Task: estimate the r2SCAN+D3(BJ) result for C12H12Cl4CuN2 [P-1].
Answer: calculated band gap 1.14 eV

Q: What does HSE give for PbMgSn3Se2Te3 [Amm2] (ε_biax = +0.5% in the (001) plane)?
A: The calculated band gap is 0.63 eV.

Task: estimate the HSE result for SrAl2P2 [P6_3/mmc].
Answer: calculated band gap 0.68 eV

Task: estimate the HSE result for Hf4CO [I41md].
Answer: calculated band gap 0.00 eV

Task: estimate the HSE result for BaMg2Ag3 [P4/mmm].
Answer: calculated band gap 0.00 eV

Task: estimate the HSE result for Pd7Au2 [P-31m].
Answer: calculated band gap 0.00 eV

Task: estimate the HSE result for Rh4Sb4SeS3 [R3] (ε_biax = +3% in the (0001) plane).
Answer: calculated band gap 1.17 eV

Q: What does GGA-PBEsol give for Li4OBr2 [I4/mmm] (ε_biax = +1% in the (110) plane)?
A: The calculated band gap is 4.49 eV.

Q: What does HSE give for Zr6FeZn5 [Immm]?
A: The calculated band gap is 0.00 eV.

Q: What does DFT-LDA give for La2O2S [P-3m1] (lattice fixed to that of Pr2O2S)?
A: The calculated band gap is 2.94 eV.

Q: What does HSE give for In3Al2BP6 [P3m1]?
A: The calculated band gap is 0.59 eV.

Task: estimate the HSE result for ZrIrNiSn [R3m] (uniaxial strain ε = -2.4% along [11-20]).
Answer: calculated band gap 0.00 eV

Task: estimate the GGA-PBEsol result for TaNbCo2 [P2_1/m].
Answer: calculated band gap 0.00 eV

Task: estimate the SCAN result for RhPd8 [I4/mmm] (+2.25% (001) biaxial strain, out-of-plane dimension fixed).
Answer: calculated band gap 0.00 eV

Q: What does r²SCAN give for BaHfSb2O8 [C2/m]?
A: The calculated band gap is 3.10 eV.

Q: What does GGA-PBEsol give for LaTlSeTe [P-6m2] (lattice fixed to that of YTlSeTe)?
A: The calculated band gap is 0.70 eV.